DFT results

crystal	symmetry	system	functional	result
Ti-Al compound TiAl2	No. 65	(0 1 0) slab, 18.1 Å film	PBEsol	nearest-neighbor distance averaged over all atoms 2.709 Å; vertical distance between the film's topmost and bottommost nuclei 16.29 Å; shortest interatomic contact 2.663 Å
CuSnO2 (copper tin oxide)	No. 99	freestanding sheet, 2 layers	PBE+D3(BJ)	nearest-neighbor distance averaged over all atoms 2.023 Å; distance between the outermost atomic planes 5.942 Å; average interlayer spacing 4.386 Å
MgLu	P-6m2	(11-20) surface, 4.9 Å film	PBEsol	nearest-neighbor distance averaged over all atoms 3.202 Å; vertical distance between the film's topmost and bottommost nuclei 3.246 Å; shortest interatomic contact 3.161 Å
HfTiO4 (hafnium titanium oxide)	No. 113	(1 0 0) slab, 7.1 Å film	PBEsol	nearest-neighbor distance averaged over all atoms 1.906 Å; vertical distance between the film's topmost and bottommost nuclei 6.707 Å; shortest interatomic contact 1.804 Å
TeSe	No. 123	(1 1 0) slab, 11.5 Å film	PBEsol	nearest-neighbor distance averaged over all atoms 2.843 Å; vertical distance between the film's topmost and bottommost nuclei 8.812 Å; shortest interatomic contact 2.806 Å
Al-W compound AlW2	No. 69	(0 0 1) slab, 13.1 Å film	PBEsol	nearest-neighbor distance averaged over all atoms 2.649 Å; vertical distance between the film's topmost and bottommost nuclei 10.76 Å; shortest interatomic contact 2.629 Å
Ta3Ge5Si	No. 5	(0 0 1) slab, 20.1 Å film	PBEsol	nearest-neighbor distance averaged over all atoms 2.617 Å; vertical distance between the film's topmost and bottommost nuclei 18.38 Å; shortest interatomic contact 2.515 Å
Al5P3Sb2	I-4m2	(100) surface, 4.1 Å film	PBEsol	nearest-neighbor distance averaged over all atoms 2.370 Å; vertical distance between the film's topmost and bottommost nuclei 4.004 Å; shortest interatomic contact 2.284 Å
Heusler MnCo2Si	-	(1 1 0) slab, 7.9 Å film	PBEsol	nearest-neighbor distance averaged over all atoms 2.350 Å; vertical distance between the film's topmost and bottommost nuclei 6.116 Å; shortest interatomic contact 2.290 Å
SnO2	P3121	(0001) surface, 6.3 Å film	PBEsol	nearest-neighbor distance averaged over all atoms 1.978 Å; vertical distance between the film's topmost and bottommost nuclei 3.168 Å; shortest interatomic contact 1.929 Å
Ta3CN2	No. 38	(0 1 0) slab, 9.2 Å film	PBE	nearest-neighbor distance averaged over all atoms 2.058 Å; vertical distance between the film's topmost and bottommost nuclei 8.264 Å; shortest interatomic contact 1.985 Å
CsCl-type LiAg	No. 221	(1 1 0) slab, 9.0 Å film	PBE	nearest-neighbor distance averaged over all atoms 2.723 Å; vertical distance between the film's topmost and bottommost nuclei 7.113 Å; shortest interatomic contact 2.680 Å